HSE06 on r2SCAN geometries run on In-Ga-Zn oxide (amorphous, 1:2:1 metal atomic ratio), O atom (bonded to 3 In; to 3 In and 1 Zn without the defect; 3.47 Å from the defect) at an O vacancy holding two H (charge +2; as one H on metal and a hydroxyl; the missing O was bonded to 2 Ga and 1 Zn; nearest metals Ga at 1.7 Å, Zn at 2.1 Å, Ga at 2.9 Å, Ga at 3.1 Å and Zn at 3.3 Å) (remark: such values missed their lab check; a learned potential made the glass; includes a lasting rearrangement of the glass) finished: C_Q(¹⁷O) = 4.09 MHz
r2SCAN meta-GGA run on amorphous InZnO_x (In/Zn = 1/3), O atom (bonded to 2 In and 2 Zn; 3.86 Å from the defect) at an O vacancy (charge +2; the missing O was bonded to 1 In and 3 Zn; nearest metals Zn at 2.1 Å, Zn at 2.1 Å, In at 2.5 Å, Zn at 2.8 Å and In at 3.3 Å) (remark: such values missed their lab check; a learned potential made the glass) finished: C_Q(¹⁷O) = 0.87 MHz, asymmetry parameter of the nuclear quadrupole interaction = 0.23
LAK on r2SCAN geometries run on In-Ga-Zn oxide (amorphous, 2:3:1 metal atomic ratio), O atom (bonded to 2 Ga and 2 Zn; 3.00 Å from the defect) at an O vacancy with one H 2.0 Å away (charge -1; as H on metal; the missing O was bonded to 1 In and 2 Ga; the metals nearest to the vacant site are In at 1.5 Å, Ga at 2.0 Å, Ga at 2.6 Å, Zn at 3.3 Å and Ga at 3.4 Å) (remark: such values missed their lab check; a learned potential made the glass; it may ionize in a larger cell; metals trap two of the electrons, and in HSE06 such forms are almost never as stable as charge +1) finished: C_Q(¹⁷O) = -2.65 MHz
LAK on r2SCAN geometries run on amorphous GaZnO_x (Ga/Zn = 1/2), O atom (bonded to 1 Ga and 3 Zn at 1.88 to 2.09 Å), melt-quench model no. 3, without defects (remark: such values missed their lab check; a learned potential made the glass) finished: C_Q(¹⁷O) = -2.54 MHz
LAK on r2SCAN geometries run on In-Ga-Zn oxide (amorphous, 2:1:3 metal atomic ratio), O atom (bonded to 1 Ga and 3 Zn; 3.93 Å from the defect) at interstitial H (charge +1; as a hydroxyl; nearest metals Zn at 2.6 Å, Ga at 2.8 Å, In at 2.8 Å, In at 2.8 Å and Ga at 2.9 Å) (remark: such values missed their lab check; a learned potential made the glass; includes a lasting rearrangement of the glass) finished: C_Q(¹⁷O) = 2.33 MHz
LAK on r2SCAN geometries run on In-Ga-Zn oxide (amorphous, 3:2:1 metal atomic ratio), O atom (bonded to 3 In and 1 Zn; 3.44 Å from the defect) at an O vacancy with one H 2.8 Å away (charge -1; as H on metal; the missing O was bonded to 4 In; the metals nearest to the vacant site are In at 1.7 Å, In at 2.0 Å, In at 2.2 Å, In at 2.4 Å and Ga at 3.4 Å) (remark: such values missed their lab check; a learned potential made the glass; it may ionize in a larger cell; metals trap two of the electrons, and in HSE06 such forms are almost never as stable as charge +1) finished: C_Q(¹⁷O) = 2.26 MHz
HSE06 on r2SCAN geometries run on amorphous InGaO_x (In/Ga = 3/1), O atom (bonded to 2 In; to 3 In without the defect; 1.59 Å from the defect) at interstitial H (charge -1; as a hydroxyl; nearest metals In at 2.6 Å, In at 2.6 Å, In at 2.9 Å, In at 3.2 Å and In at 3.5 Å) (remark: such values missed their lab check; a learned potential made the glass; metals trap two of the electrons, and in HSE06 such forms are almost never as stable as charge +1; the sign means little, as η is near 1) finished: C_Q(¹⁷O) = 3.65 MHz
LAK on r2SCAN geometries run on amorphous form of In2O3, O atom (bonded to 3 In; 3.57 Å from the defect) at interstitial H (charge +1; as a hydroxyl; nearest metals In at 2.6 Å, In at 2.7 Å, In at 3.1 Å, In at 3.3 Å and In at 3.4 Å) (remark: such values missed their lab check; a learned potential made the glass; includes a lasting rearrangement of the glass) finished: C_Q(¹⁷O) = -3.23 MHz
r2SCAN meta-GGA run on amorphous InGaO_x (In/Ga = 1/5), O atom (bonded to 3 Ga; 2.50 Å from the defect) at an O vacancy holding two H (charge +2; as one H on metal and a hydroxyl; the missing O was bonded to 3 Ga; nearest metals Ga at 1.8 Å, Ga at 2.1 Å, Ga at 2.1 Å, Ga at 3.1 Å and Ga at 3.6 Å) (remark: such values missed their lab check; a learned potential made the glass) finished: C_Q(¹⁷O) = 5.15 MHz, asymmetry parameter of the nuclear quadrupole interaction = 0.85
r2SCAN meta-GGA run on amorphous InGaO_x (In/Ga = 2/1), O atom (bonded to 1 In and 2 Ga; 3.48 Å from the defect) at an O vacancy holding one H (charge -1; as H on metal; the missing O was bonded to 2 In and 1 Ga; nearest metals Ga at 1.6 Å, In at 1.9 Å, In at 2.4 Å, In at 3.1 Å and Ga at 3.1 Å) (remark: such values missed their lab check; a learned potential made the glass; metals trap two of the electrons, and in HSE06 such forms are almost never as stable as charge +1) finished: C_Q(¹⁷O) = 5.26 MHz, asymmetry parameter of the nuclear quadrupole interaction = 0.51
LAK on r2SCAN geometries run on amorphous GaZnO_x (Ga/Zn = 1/1), O atom (bonded to 2 Ga and 2 Zn at 1.89 to 2.22 Å), melt-quench model no. 8, without defects (remark: such values missed their lab check; a learned potential made the glass) finished: C_Q(¹⁷O) = 2.77 MHz
LAK on r2SCAN geometries run on amorphous form of Ga2O3, O atom (bonded to 3 Ga; 3.05 Å from the defect) at interstitial H (charge +1; as a hydroxyl; nearest metals Ga at 2.4 Å, Ga at 2.5 Å, Ga at 3.0 Å, Ga at 3.1 Å and Ga at 3.2 Å) (remark: such values missed their lab check; a learned potential made the glass) finished: C_Q(¹⁷O) = 5.52 MHz